Computed values

| formula | case | functional | remark | result |
|---|---|---|---|---|
| surface-fluorinated monoclinic HfO2(-111) (F coverage: 18.3 atoms/nm²) | ligand transfer F* + HBr → Br* + HF, which hands Br to a top Hf atom (originally bonded to 5 F and 3 O), 1.31 nm² cell | ωB97M-V//r2SCAN+rVV10 | r2SCAN+rVV10 missed its lab check on barriers; a higher saddle may lie on the way; a lower path may exist; a surface atom is also pulled from its site; other bonds change too; the product has a lower form; the saddle covers only part of the step; the starting site has a lower form; the surface is metastable, as it has a lower form | Ea,overall (largest rise from any state to a later one, incl. desorption) 1.52 eV |
| substitutional Al at the Hf site in an amorphous HfO2 stack between TiN(001) electrodes | 5.2 Å from the electrode's outer plane at interface 1, in the amorphous HfO2, at a site bonded to 6 O, 8.6×10¹³ per cm² | DFT-r2SCAN | one site in one model | charge state of the defect when the electrode sets the Fermi level -1 e; Bader electron transfer from the defect to the electrode -0.44; aluminum Bader charge 2.59 e; nearest-neighbor distance of the Al atom, to O 1.830 angstrom |